First-principles data

formula	space group	case	method	remark	step dipole moment per repeat unit (positive when it reduces the work function) [D]
rhodium (Rh)	Fm-3m	B-steps, running along a close-packed direction with triangular microfacets, on the (111) surface, one atomic layer in height, derived from (775) without reconstruction, steps separated by terraces of width 14.6 Å	RPBE on rescaled PBEsol geometries	such dipoles came out smaller than the few measured ones	0.179